DFT results

r²SCAN gives NdSmO2(O2) (Cm, #8) a shortest O–O bond length of 1.49 Å, a shortest Sm–O distance of 2.32 Å and a shortest Nd–O distance of 2.34 Å.

r2SCAN+rVV10 gives C12H9Br3N2Zn (P-1, #2) a shortest H–C distance of 1.08 Å, a shortest N–C distance of 1.29 Å, a shortest C–C bond length of 1.38 Å, a shortest C–Br distance of 1.90 Å, a shortest N–Zn distance of 2.04 Å and a shortest Zn–Br distance of 2.33 Å.

r²SCAN gives BaSrCu3CmO7 (Pmm2, #25) a shortest Cu–O distance of 1.83 Å, a nearest-neighbour distance d(Cm–O) of 2.41 Å, a shortest Sr–O distance of 2.72 Å and a shortest Ba–O distance of 2.73 Å.

r2SCAN+rVV10 predicts that CH6CdCl3N3 (Pnma, #62) has a shortest N–H distance of 1.01 Å, a shortest C–N distance of 1.33 Å, a shortest H–Cl distance of 2.29 Å and a shortest Cd–Cl distance of 2.63 Å.

r2SCAN+rVV10 gives TlPb2PuCl8 (Pmmm, #47) a shortest Pu–Cl distance of 2.81 Å, a shortest Pb–Cl distance of 2.85 Å and a shortest Tl–Cl distance of 3.12 Å.

r²SCAN gives PtSi2 (Fm-3m) a shortest Pt–Si distance of 2.50 Å.

r2SCAN+rVV10 gives Ga2Se2S (Imm2, #44) a shortest Ga–S distance of 2.21 Å and a shortest Ga–Se distance of 2.43 Å.

r²SCAN predicts that LiGaGe (P63mc) has a shortest Ga–Ge distance of 2.53 Å and a shortest Li–Ge distance of 2.71 Å.

r2SCAN+rVV10 gives Cs2CeSc2S6 (C2/m) a shortest Sc–S distance of 2.61 Å, a shortest Ce–S distance of 2.72 Å and a shortest Cs–S distance of 3.43 Å.

r²SCAN predicts that DyCoSi2 (Cmcm, #63) has a shortest Co–Si distance of 2.20 Å and a shortest Dy–Si distance of 3.01 Å.

r²SCAN gives Zr4PSe5 (C2/m) a shortest Zr–P distance of 2.57 Å and a shortest Zr–Se distance of 2.67 Å.

r²SCAN gives Na5Tm4Si4O16F (I-4, #82) a shortest Si–O distance of 1.62 Å, a shortest Tm–O distance of 2.22 Å, a shortest Na–O distance of 2.29 Å and a shortest Tm–F distance of 2.45 Å.

r²SCAN predicts that Pd3Cu2Ag2 (C2/m) has a shortest Cu–Cu bond length of 2.50 Å, a shortest Pd–Cu distance of 2.61 Å and a shortest Cu–Ag distance of 2.67 Å.

r²SCAN gives TiRh6Ge (P4/mmm, #123) a shortest Rh–Ge distance of 2.69 Å, a shortest Rh–Rh bond length of 2.69 Å and a shortest Ti–Rh distance of 2.70 Å.

r2SCAN+U+rVV10 gives GdCrI6 (C2, #5) a shortest Cr–I distance of 2.76 Å and a shortest Gd–I distance of 3.03 Å.

r2SCAN+rVV10 gives CsSrBr2Cl (P4/mbm, #127) a shortest Sr–Cl distance of 2.84 Å, a shortest Sr–Br distance of 2.99 Å and a shortest Cs–Br distance of 3.66 Å.

r²SCAN gives Cr2Ni6Ru (C2/m, #12) a shortest Ni–Ni bond length of 2.46 Å and a shortest Cr–Ru distance of 2.50 Å.

r²SCAN gives LaGdTl6 (P4/mmm, #123) a shortest Gd–Tl distance of 3.36 Å, a shortest Tl–Tl bond length of 3.36 Å and a shortest La–Tl distance of 3.40 Å.

r²SCAN gives YPd8Au2 (C2/m) a shortest Pd–Au distance of 2.79 Å, a shortest Pd–Pd bond length of 2.79 Å and a shortest Y–Pd distance of 2.84 Å.

r²SCAN gives TiWCu (P4/nmm, #129) a shortest Cu–Cu bond length of 2.56 Å, a shortest Ti–Cu distance of 2.63 Å and a shortest W–W bond length of 2.70 Å.

r²SCAN predicts that Rb2SrThO4 (P2/m) has a shortest Th–O distance of 2.28 Å, a shortest Sr–O distance of 2.54 Å and a shortest Rb–O distance of 2.89 Å.

r²SCAN predicts that ScFe4Zn (F-43m) has a shortest Fe–Fe bond length of 2.44 Å, a shortest Fe–Zn distance of 2.87 Å and a shortest Sc–Fe distance of 2.87 Å.

r²SCAN gives La2Au3Ga4Sn (P-4m2, #115) a shortest Au–Ga distance of 2.49 Å, a shortest Ga–Sn distance of 2.74 Å and a shortest La–Ga distance of 3.37 Å.

r²SCAN predicts that Cu2NpO4 (C2/m, #12) has a shortest Cu–O distance of 1.83 Å and a shortest Np–O distance of 2.00 Å.